First-principles data

TaN in P-6m2, WC-type structure, under a constant hydrostatic pressure of 4 GPa, in shear on (0001) along [1-100], other stresses relaxed, stress and strain counted from the hydrostatic state
functional: DFT (r2SCAN)
τ_true at shear strain γ = 1.4%: 3.65 GPa
τ_true at shear strain γ = 3.5%: 9.06 GPa
τ_true at shear strain γ = 7%: 17.6 GPa
τ_true at shear strain γ = 10.5%: 24.9 GPa
τ_true at shear strain γ = 14%: 29.7 GPa
τ_true at shear strain γ = 16.1%: 30.4 GPa